HfZrSbP in R3m; PBEsol+SOC; DOS within ~0.2 eV of EF: 0.126 states/eV per atom
LaGe in Pnma; PBEsol; DOS within ~0.2 eV of EF: 0.862 states/eV per atom; G_Hill: 41.01 GPa; E_VRH: 103.1 GPa; νH: 0.257; polycrystalline longitudinal elastic wave velocity vl: 4.298 km/s; transverse sound velocity vt of the polycrystalline aggregate: 2.459 km/s
NiSn in P6_3/mmc, +1.5% uniaxial strain along [0001], other dimensions held; r2SCAN+SOC; DOS within ~0.2 eV of EF: 0.515 states/eV per atom; average Fermi velocity: 7.119 10⁵ m/s
TaIrRhZn in I-4m2, +1.5% uniaxial strain along [001]; PBEsol; DOS within ~0.2 eV of EF: 0.318 states/eV per atom; average Fermi velocity: 6.985 10⁵ m/s; ΔE vs. the undeformed cell: 1.812 meV/atom; tension-positive uniaxial stress: 2.474 GPa
InGeTe2 in R-3m, +0.5% uniaxial strain along [1-100]; r2SCAN+SOC; DOS within ~0.2 eV of EF: 0.389 states/eV per atom; average Fermi velocity: 7.596 10⁵ m/s; ΔE vs. the undeformed cell: 0.120 meV/atom; tension-positive uniaxial stress: 0.250 GPa
SrPtAl2 in R3m; HSE06; DOS within ~0.2 eV of EF: 0.436 states/eV per atom; average Fermi velocity: 6.108 10⁵ m/s
Ni3N in P6_322, +2.4% biaxial strain in the (10-10) plane, other dimensions held; PBEsol; DOS within ~0.2 eV of EF: 0.641 states/eV per atom; ΔE vs. the undeformed cell: 16.13 meV/atom; mean in-plane normal stress in the tension-positive convention: 10.51 GPa
YIn2S3 in P-3m1; PBEsol; DOS within ~0.2 eV of EF: 0.377 states/eV per atom; G_Hill: 22.61 GPa; E_VRH: 58.87 GPa; elastic constant C11: 78.57 GPa; elastic constant C12: 26.42 GPa; elastic constant C13: 37.10 GPa
Zr2CoNi in P2_1/m, +1% biaxial strain in the (001) plane; PBEsol; DOS within ~0.2 eV of EF: 0.837 states/eV per atom; ΔE vs. the undeformed cell: 1.510 meV/atom; mean in-plane normal stress in the tension-positive convention: 1.535 GPa
Ni2In3 in P-3m1, +1.6% uniaxial strain along [11-20], other dimensions held; r2SCAN+rVV10; DOS within ~0.2 eV of EF: 0.318 states/eV per atom; ΔE vs. the undeformed cell: 2.435 meV/atom; tension-positive uniaxial stress: 2.704 GPa
CdPd2Cu in Fm-3m; AM05; DOS within ~0.2 eV of EF: 0.224 states/eV per atom; average Fermi velocity: 8.374 10⁵ m/s
Ta3Cr2 in R-3m; r2SCAN; DOS within ~0.2 eV of EF: 0.790 states/eV per atom
Re2CoZn in P4mm; PBEsol; DOS within ~0.2 eV of EF: 0.763 states/eV per atom; average Fermi velocity: 2.884 10⁵ m/s; near-EF spin polarization: -4.78 %; G_Hill: 88.17 GPa; E_VRH: 236.4 GPa; elastic constant C11: 309.5 GPa
MnCo4Ga3 in R-3m, -3.6% biaxial strain in the (0001) plane; HSE06 (remark: doubtful: the run may have ended in a false, metastable or unconverged electronic or spin state); DOS within ~0.2 eV of EF: 0.571 states/eV per atom; near-EF spin polarization: -57.15 %; largest on-site spin moment: 3.844 Bohr magnetons; ΔE vs. the undeformed cell: 28.92 meV/atom; mean in-plane normal stress in the tension-positive convention: -6.530 GPa
HfPd2 in Fddd; PBEsol; DOS within ~0.2 eV of EF: 0.293 states/eV per atom; direction-averaged ωp: 2.983 eV; ρ0λ averaged over transport directions: 31.62 10⁻¹⁶ Ω m²
In2Ga2P3Bi in R3m; AM05; DOS within ~0.2 eV of EF: 0.076 states/eV per atom
SbRh3 in Pm-3m; BEEF-vdW; DOS within ~0.2 eV of EF: 0.577 states/eV per atom; average Fermi velocity: 3.241 10⁵ m/s
InSn2 in C2/m; r2SCAN+D3(BJ)-ATM; DOS within ~0.2 eV of EF: 0.496 states/eV per atom; average Fermi velocity: 11.46 10⁵ m/s
YAu2Mg2 in I4/mmm; optB88-vdW; DOS within ~0.2 eV of EF: 0.529 states/eV per atom
Sc3AgAl2 in P4/mmm; HSE06 (remark: doubtful); DOS within ~0.2 eV of EF: 0.478 states/eV per atom
In2CoNiSb2 in R3m, +1% biaxial strain in the (10-10) plane, other dimensions held; r2SCAN+rVV10; DOS within ~0.2 eV of EF: 0.306 states/eV per atom; ΔE vs. the undeformed cell: 2.843 meV/atom; mean in-plane normal stress in the tension-positive convention: 2.240 GPa
Ti3Au in P4/mmm, on the lattice of Ti3Cu; HSE06; DOS within ~0.2 eV of EF: 0.644 states/eV per atom; average Fermi velocity: 2.955 10⁵ m/s
ThCr2Si2-type SrCo2Si2, +1% biaxial strain in the (001) plane; WC; DOS within ~0.2 eV of EF: 0.557 states/eV per atom
CuPd2In3 in P-3m1; r2SCAN; DOS within ~0.2 eV of EF: 0.234 states/eV per atom